Simulation summary

We ran rev-vdW-DF2//r2SCAN+rVV10 on the reaction O-AlMe(OiPr)* + NH2 → O-Al(OiPr)(CH2)* + NH3 (hydrogen abstraction by a radical; following O-H* + AlMe2(OiPr) → O-AlMe(OiPr)* + CH4; the grafted Al is bonded to one O and one OH of the surface) on (101) surface of α-cristobalite SiO$_{2}$ with 4.9 Q³ silanols per nm² (computational cell spanning 1.63 nm^2) (remark: not checked against measurements; a higher saddle may lie on the way; a lower path may exist; depends by tenths of an eV on whether the radical is hydrogen-bonded; depends on whether the radical takes a hydrogen bond) and found that its energy barrier relative to the adsorbed reactants is 0.76 eV.